Task: estimate the ωB97X-D3(BJ) result for gaseous HfI⁺ (singlet, cation of: hafnium monoiodide).
Answer: Hf-I distance 2.523 Å

Task: estimate the DFT-r2SCAN result for an O atom (neighbours Ga at 1.87 Å (which has 4 O), Ga at 1.90 Å (4 O), In at 2.13 Å (5 O); 2.42 Å from the defect) at an O vacancy (charge +2; the missing O was bonded to 3 In and 1 Ga; nearest metals In at 2.2 Å, Ga at 2.4 Å, In at 2.4 Å, In at 2.6 Å and Ga at 3.4 Å) in InGaZnO4 in the amorphous phase (remark: not checked against measurements; a learned potential made the glass; without the cell's charged background, about 0.2 eV higher per unit of positive charge; with the core hole its sign may differ).
Answer: initial-state O 1s binding-energy shift (relative to its element's mean in the defect-free film) 1.10 eV and initial-state O 1s binding-energy shift (relative to the same atom without the defect) 0.66 eV